{"formula": "TaN", "sg": "P-62m", "xc": "r2SCAN", "enthalpy of formation [eV/atom]": -1.4, "lab value": "TaN (phase not stated): formation enthalpy -58.2 kcal/mol, or -1.26 eV/atom (298 K)"}